{"formula": "two-atom system of uncharged Ca and Ni in free space", "case": "lowest electronic state found, spin-unrestricted", "xc": "scalar-relativistic Hartree-Fock", "remark": "unlike r2SCAN's", "twice the total spin projection (2S_z) at 0.6 Å": 2, "twice the total spin projection (2S_z) at 1.8 Å": 2, "twice the total spin projection (2S_z) at 2 Å": 2}
{"formula": "two-atom system of uncharged Y and Mo in free space", "case": "lowest electronic state found, spin-unrestricted", "xc": "scalar-relativistic r2SCAN", "remark": "spin-contaminated, so the true ground state's may differ", "twice the total spin projection (2S_z) at 0.35 Å": 1, "twice the total spin projection (2S_z) at 2.2 Å": 3}
{"formula": "two-atom system of uncharged F and Hf in free space", "case": "lowest electronic state found, spin-unrestricted", "xc": "scalar-relativistic r2SCAN", "twice the total spin projection (2S_z) at 0.2 Å": 1, "twice the total spin projection (2S_z) at 0.25 Å": 1, "twice the total spin projection (2S_z) at 0.3 Å": 1, "twice the total spin projection (2S_z) at 0.35 Å": 1, "twice the total spin projection (2S_z) at 0.4 Å": 1, "twice the total spin projection (2S_z) at 0.45 Å": 1}
{"formula": "two-atom system of uncharged Kr and Sb in free space", "case": "lowest electronic state found, spin-unrestricted", "xc": "scalar-relativistic ωB97M-V", "remark": "unlike r2SCAN's", "twice the total spin projection (2S_z) at 0.4 Å": 1, "twice the total spin projection (2S_z) at 0.5 Å": 3, "twice the total spin projection (2S_z) at 0.6 Å": 3, "twice the total spin projection (2S_z) at 0.7 Å": 1, "twice the total spin projection (2S_z) at 2.6 Å": 1}
{"formula": "two-atom system of uncharged Ge and Au in free space", "case": "lowest electronic state found, spin-unrestricted", "xc": "scalar-relativistic r2SCAN", "twice the total spin projection (2S_z) at 0.4 Å": 1, "twice the total spin projection (2S_z) at 0.45 Å": 1, "twice the total spin projection (2S_z) at 0.5 Å": 1, "twice the total spin projection (2S_z) at 0.6 Å": 1, "twice the total spin projection (2S_z) at 0.7 Å": 1, "twice the total spin projection (2S_z) at 0.8 Å": 1}
{"formula": "two-atom system of uncharged He and I in free space", "case": "lowest electronic state found, spin-unrestricted", "xc": "scalar-relativistic r2SCAN", "twice the total spin projection (2S_z) at 0.8 Å": 1, "twice the total spin projection (2S_z) at 0.9 Å": 1, "twice the total spin projection (2S_z) at 1 Å": 1, "twice the total spin projection (2S_z) at 1.1 Å": 1, "twice the total spin projection (2S_z) at 1.2 Å": 1, "twice the total spin projection (2S_z) at 1.3 Å": 1}
{"formula": "two-atom system of uncharged Kr and W in free space", "case": "lowest electronic state found, spin-unrestricted", "xc": "scalar-relativistic r2SCAN", "twice the total spin projection (2S_z) at 1.4 Å": 4, "twice the total spin projection (2S_z) at 1.5 Å": 4, "twice the total spin projection (2S_z) at 1.6 Å": 4, "twice the total spin projection (2S_z) at 1.8 Å": 4, "twice the total spin projection (2S_z) at 2 Å": 4, "twice the total spin projection (2S_z) at 2.2 Å": 6}
{"formula": "two-atom system of uncharged Cr and Pd in free space", "case": "lowest electronic state found, spin-unrestricted", "xc": "scalar-relativistic r2SCAN", "twice the total spin projection (2S_z) at 0.25 Å": 2, "twice the total spin projection (2S_z) at 0.3 Å": 0.00, "twice the total spin projection (2S_z) at 0.35 Å": 0.00, "twice the total spin projection (2S_z) at 0.4 Å": 2, "twice the total spin projection (2S_z) at 0.45 Å": 2, "twice the total spin projection (2S_z) at 0.5 Å": 2}
{"formula": "two-atom system of uncharged C and Sr in free space", "case": "lowest electronic state found, spin-unrestricted", "xc": "scalar-relativistic LDA", "remark": "unlike r2SCAN's", "twice the total spin projection (2S_z) at 2 Å": 2}
{"formula": "two-atom system of uncharged P and Fe in free space", "case": "lowest electronic state found, spin-unrestricted", "xc": "scalar-relativistic ωB97M-V", "remark": "unlike r2SCAN's", "twice the total spin projection (2S_z) at 0.5 Å": 1, "twice the total spin projection (2S_z) at 1.8 Å": 3, "twice the total spin projection (2S_z) at 2 Å": 1}
{"formula": "two-atom system of uncharged As and Nb in free space", "case": "lowest electronic state found, spin-unrestricted", "xc": "scalar-relativistic r2SCAN", "twice the total spin projection (2S_z) at 0.3 Å": 2, "twice the total spin projection (2S_z) at 0.35 Å": 2, "twice the total spin projection (2S_z) at 0.4 Å": 2, "twice the total spin projection (2S_z) at 0.45 Å": 2, "twice the total spin projection (2S_z) at 0.5 Å": 0.00, "twice the total spin projection (2S_z) at 0.6 Å": 0.00}
{"formula": "an isolated pair of neutral Ge and As atoms", "case": "lowest electronic state found, spin-unrestricted", "xc": "scalar-relativistic r2SCAN", "twice the total spin projection (2S_z) at 0.6 Å": 1, "twice the total spin projection (2S_z) at 0.7 Å": 1, "twice the total spin projection (2S_z) at 0.8 Å": 1, "twice the total spin projection (2S_z) at 0.9 Å": 1, "twice the total spin projection (2S_z) at 1 Å": 1, "twice the total spin projection (2S_z) at 1.1 Å": 1}
{"formula": "two-atom system of uncharged Sn and Lu in free space", "case": "lowest electronic state found, spin-unrestricted", "xc": "scalar-relativistic Hartree-Fock", "remark": "unlike r2SCAN's", "twice the total spin projection (2S_z) at 0.6 Å": 5, "twice the total spin projection (2S_z) at 0.7 Å": 5, "twice the total spin projection (2S_z) at 1.1 Å": 5, "twice the total spin projection (2S_z) at 1.2 Å": 3, "twice the total spin projection (2S_z) at 2.4 Å": 3}
{"formula": "two-atom system of uncharged Be and V in free space", "case": "lowest electronic state found, spin-unrestricted", "xc": "scalar-relativistic r2SCAN", "remark": "spin-contaminated, so the true ground state's may differ", "twice the total spin projection (2S_z) at 0.2 Å": 1, "twice the total spin projection (2S_z) at 1.4 Å": 3, "twice the total spin projection (2S_z) at 1.5 Å": 5, "twice the total spin projection (2S_z) at 1.6 Å": 5, "twice the total spin projection (2S_z) at 1.8 Å": 5}
{"formula": "two-atom system of uncharged Na and As in free space", "case": "lowest electronic state found, spin-unrestricted", "xc": "scalar-relativistic CCSD(T)", "remark": "unlike r2SCAN's", "twice the total spin projection (2S_z) at 1.6 Å": 0.00}
{"formula": "two-atom system of uncharged Cr and Sr in free space", "case": "lowest electronic state found, spin-unrestricted", "xc": "scalar-relativistic r2SCAN", "twice the total spin projection (2S_z) at 1.8 Å": 4, "twice the total spin projection (2S_z) at 2.4 Å": 6, "twice the total spin projection (2S_z) at 2.6 Å": 6, "twice the total spin projection (2S_z) at 2.8 Å": 6}
{"formula": "an isolated pair of neutral Mn and Lu atoms", "case": "lowest electronic state found, spin-unrestricted", "xc": "scalar-relativistic CCSD(T)", "remark": "unlike r2SCAN's", "twice the total spin projection (2S_z) at 0.3 Å": 0.00, "twice the total spin projection (2S_z) at 0.35 Å": 0.00, "twice the total spin projection (2S_z) at 1.5 Å": 0.00}
{"formula": "an isolated pair of neutral Ge and W atoms", "case": "lowest electronic state found, spin-unrestricted", "xc": "scalar-relativistic r2SCAN", "remark": "spin-contaminated, so the true ground state's may differ", "twice the total spin projection (2S_z) at 1.3 Å": 2}
{"formula": "two-atom system of uncharged Mo and Tc in free space", "case": "lowest electronic state found, spin-unrestricted", "xc": "scalar-relativistic r2SCAN", "twice the total spin projection (2S_z) at 0.3 Å": 3, "twice the total spin projection (2S_z) at 0.35 Å": 1, "twice the total spin projection (2S_z) at 0.45 Å": 3, "twice the total spin projection (2S_z) at 0.5 Å": 3, "twice the total spin projection (2S_z) at 0.6 Å": 3, "twice the total spin projection (2S_z) at 0.7 Å": 3}
{"formula": "an isolated pair of neutral V and As atoms", "case": "lowest electronic state found, spin-unrestricted", "xc": "scalar-relativistic Hartree-Fock", "remark": "unlike r2SCAN's", "twice the total spin projection (2S_z) at 0.9 Å": 2, "twice the total spin projection (2S_z) at 1 Å": 4, "twice the total spin projection (2S_z) at 1.6 Å": 4}
{"formula": "two-atom system of uncharged Na and Bi in free space", "case": "lowest electronic state found, spin-unrestricted", "xc": "scalar-relativistic r2SCAN", "twice the total spin projection (2S_z) at 1.4 Å": 0.00, "twice the total spin projection (2S_z) at 1.5 Å": 0.00, "twice the total spin projection (2S_z) at 1.6 Å": 2, "twice the total spin projection (2S_z) at 1.8 Å": 2, "twice the total spin projection (2S_z) at 2 Å": 2, "twice the total spin projection (2S_z) at 2.2 Å": 2}
{"formula": "two-atom system of uncharged Be and Ar in free space", "case": "lowest electronic state found, spin-unrestricted", "xc": "scalar-relativistic ωB97M-V", "remark": "unlike r2SCAN's", "twice the total spin projection (2S_z) at 0.7 Å": 0.00}
{"formula": "an isolated pair of neutral Mn and Hf atoms", "case": "lowest electronic state found, spin-unrestricted", "xc": "scalar-relativistic ωB97M-V", "remark": "unlike r2SCAN's", "twice the total spin projection (2S_z) at 0.3 Å": 1, "twice the total spin projection (2S_z) at 0.4 Å": 1}
{"formula": "an isolated pair of neutral P and Tc atoms", "case": "lowest electronic state found, spin-unrestricted", "xc": "scalar-relativistic Hartree-Fock", "remark": "unlike r2SCAN's", "twice the total spin projection (2S_z) at 1.5 Å": 4, "twice the total spin projection (2S_z) at 1.6 Å": 4, "twice the total spin projection (2S_z) at 1.8 Å": 4}
{"formula": "two-atom system of uncharged Cl and Nb in free space", "case": "lowest electronic state found, spin-unrestricted", "xc": "scalar-relativistic LDA", "remark": "unlike r2SCAN's", "twice the total spin projection (2S_z) at 1.8 Å": 2}
{"formula": "two-atom system of uncharged O and Lu in free space", "case": "lowest electronic state found, spin-unrestricted", "xc": "scalar-relativistic ωB97M-V", "remark": "unlike r2SCAN's", "twice the total spin projection (2S_z) at 0.4 Å": 1, "twice the total spin projection (2S_z) at 0.6 Å": 1}
{"formula": "two-atom system of uncharged Cs and Lu in free space", "case": "lowest electronic state found, spin-unrestricted", "xc": "scalar-relativistic CCSD(T)", "remark": "unlike r2SCAN's", "twice the total spin projection (2S_z) at 1.4 Å": 2, "twice the total spin projection (2S_z) at 1.5 Å": 2, "twice the total spin projection (2S_z) at 1.6 Å": 2}
{"formula": "two-atom system of uncharged Ne and Sc in free space", "case": "lowest electronic state found, spin-unrestricted", "xc": "scalar-relativistic r2SCAN", "twice the total spin projection (2S_z) at 1 Å": 1, "twice the total spin projection (2S_z) at 1.1 Å": 1, "twice the total spin projection (2S_z) at 1.2 Å": 1, "twice the total spin projection (2S_z) at 1.3 Å": 1, "twice the total spin projection (2S_z) at 1.4 Å": 1, "twice the total spin projection (2S_z) at 1.5 Å": 1}
{"formula": "two-atom system of uncharged Ag and In in free space", "case": "lowest electronic state found, spin-unrestricted", "xc": "scalar-relativistic MP2", "remark": "unlike r2SCAN's", "twice the total spin projection (2S_z) at 1.5 Å": 0.00}
{"formula": "two-atom system of uncharged Fe and Kr in free space", "case": "lowest electronic state found, spin-unrestricted", "xc": "scalar-relativistic MP2", "remark": "unlike r2SCAN's", "twice the total spin projection (2S_z) at 1 Å": 0.00, "twice the total spin projection (2S_z) at 1.8 Å": 2}
{"formula": "an isolated pair of neutral Cs and La atoms", "case": "lowest electronic state found, spin-unrestricted", "xc": "scalar-relativistic ωB97M-V", "remark": "unlike r2SCAN's", "twice the total spin projection (2S_z) at 0.35 Å": 2, "twice the total spin projection (2S_z) at 0.45 Å": 0.00, "twice the total spin projection (2S_z) at 0.7 Å": 2, "twice the total spin projection (2S_z) at 1.3 Å": 2, "twice the total spin projection (2S_z) at 1.6 Å": 2, "twice the total spin projection (2S_z) at 1.8 Å": 2}
{"formula": "two-atom system of uncharged Ni and Cd in free space", "case": "lowest electronic state found, spin-unrestricted", "xc": "scalar-relativistic LDA", "remark": "unlike r2SCAN's", "twice the total spin projection (2S_z) at 0.3 Å": 2, "twice the total spin projection (2S_z) at 1.1 Å": 0.00, "twice the total spin projection (2S_z) at 2.4 Å": 0.00}